compound, space group, case, method, result
Ti₅Ta₂Pd, Fmm2, "neutral vacancy on the Ti sublattice (site 1 of 3), 32 atoms/cell", DFT-r2SCAN, DOS within ~0.4 eV of E_F 1.275 states/eV per atom
Pt₂PdAl, Fmmm, -, DFT-PBEsol, DOS within ~0.4 eV of E_F 0.552 states/eV per atom
HfTiMo2N2, Pm, "neutral B interstitial, 24-atom cell", optB88-vdW, DOS within ~0.4 eV of E_F 0.482 states/eV per atom
Sc₃Pd₂, R3̄, -, r2SCAN+D3(BJ)-ATM+SOC, DOS within ~0.4 eV of E_F 1.012 states/eV per atom
CrHfCN, P3m1, -, DFT-r2SCAN, DOS within ~0.4 eV of E_F 0.217 states/eV per atom; spin polarization ratio near the Fermi energy 51.45 %; maximum site-projected spin moment 2.577 μ_B
La₃CoBi, R3̄m, "Ru on the Co site, 1-in-7 replacement", DFT-PBEsol, DOS within ~0.4 eV of E_F 0.883 states/eV per atom
HfPd₅Cu₂, C2/m, -, DFT-PBEsol, DOS within ~0.4 eV of E_F 0.270 states/eV per atom
Rh₃CoNi₃Al₇, P1, -, optB88-vdW, DOS within ~0.4 eV of E_F 0.503 states/eV per atom
Mg₂Ge, P31m, "neutral H interstitial defect, 27 atoms/cell", HISS, DOS within ~0.4 eV of E_F 0.132 states/eV per atom
ZrCuGa, P6̄m2, "neutral Ga-on-Zr antisite defect (site 2 of 2), 36 atoms/cell", DFT-r2SCAN, DOS within ~0.4 eV of E_F 0.431 states/eV per atom
Ta₆AlGe, Pm3̄, "Si on the Al site, 1-in-4 replacement", DFT-HSE06, DOS within ~0.4 eV of E_F 0.808 states/eV per atom
BaPt₂As₂, I4/mmm, "neutral vacancy on the Ba sublattice, 25 atoms/cell", DFT-PBEsol, DOS within ~0.4 eV of E_F 0.480 states/eV per atom